formula, space group, functional, remark, mixing energy relative to CoAlGe and CoAlSi in the P4/nmm structure [meV per atom]
orthorhombic ordered CoAlSi₀.₅Ge₀.₅, Imma, r²SCAN+rVV10, "doubtful: the cells may be in different spin or electronic states, so their differences needn't come from the stated change", -6.055